crystal  system  method  remark  result
rearranged form of amorphous Si3N4 with F and NH  one impact of a neutral 15 eV Ar atom, incident along the normal, aimed at a point 0.1 Å from the middle of the widest gap between the top atoms, on a line that passes 0.24 Å from H 1.7 Å below the top and 0.37 Å from N 2.5 Å below the top, slab at 0 K, depths below the host's highest atom, negative above it  r2SCAN molecular dynamics  the total energy wasn't well conserved; one trajectory, not a mean; a learned potential made the glass  total kinetic energy of the slab atoms after 1.3 fs 0.00 eV; total kinetic energy of the slab atoms after 8.8 fs 0.00 eV; total kinetic energy of the slab atoms after 16.3 fs 0.06 eV; total kinetic energy of the slab atoms after 24.3 fs 1.61 eV; total kinetic energy of the slab atoms after 29.4 fs 3.58 eV; total kinetic energy of the slab atoms after 36.6 fs 6.75 eV
Si(100)-2×1 fully covered by H-Si-Si-H dimers  one impact of a neutral 50 eV Ar atom, incident along the normal, on a line that passes 0.35 Å from H 1.4 Å above the top and 0.28 Å from Si at the top, slab at 0 K, depths below the host's highest atom, negative above it  r2SCAN molecular dynamics  one trajectory, not a mean  total kinetic energy of the slab atoms after 0.8 fs 0.00 eV; total kinetic energy of the slab atoms after 5 fs 0.00 eV; total kinetic energy of the slab atoms after 9.2 fs 0.08 eV; total kinetic energy of the slab atoms after 13.5 fs 1.38 eV; total kinetic energy of the slab atoms after 18 fs 6.59 eV; total kinetic energy of the slab atoms after 23.1 fs 12.35 eV
bare monoclinic HfO2(-111) slab  one impact of a neutral 50 eV Ar atom, incident at 75° from the normal, on a line that passes 0.52 Å from O at the top and 1.84 Å from Hf 0.9 Å below the top, slab at 0 K, depths below the host's highest atom, negative above it  r2SCAN molecular dynamics  one trajectory, not a mean  total kinetic energy of the slab atoms after 25.9 fs 0.00 eV; total kinetic energy of the slab atoms after 30.1 fs 0.00 eV; total kinetic energy of the slab atoms after 46.9 fs 0.16 eV; total kinetic energy of the slab atoms after 57.9 fs 7.70 eV; total kinetic energy of the slab atoms after 61.3 fs 12.15 eV; total kinetic energy of the slab atoms after 86.9 fs 17.52 eV
GaN (0001) bearing three Cl atoms for each four Ga atoms of the top layer  one impact of a neutral 15 eV Ar atom, incident along the normal, aimed at a point 0.1 Å from the middle of the widest gap between the top atoms, on a line that passes 0.89 Å from Ga 0.1 Å below the top and 0.96 Å from N 0.7 Å below the top, slab at 0 K, depths below the host's highest atom, negative above it  r2SCAN molecular dynamics  one trajectory, not a mean  total kinetic energy of the slab atoms after 1.3 fs 0.00 eV; total kinetic energy of the slab atoms after 8.9 fs 0.00 eV; total kinetic energy of the slab atoms after 16.6 fs 0.01 eV; total kinetic energy of the slab atoms after 24.7 fs 0.14 eV; total kinetic energy of the slab atoms after 33.5 fs 0.99 eV; total kinetic energy of the slab atoms after 43.6 fs 2.60 eV